{"formula": "Ba3LaS4", "sg": "P2/c", "case": "(010) facet, 8.7 Å thick film", "xc": "r2SCAN meta-GGA", "electron work function [eV]": 1.4}
{"formula": "BaPtIn3", "sg": "I4mm", "case": "(100) facet, 4.8 Å thick film", "xc": "v2-sregTM", "electron work function [eV]": 3.3}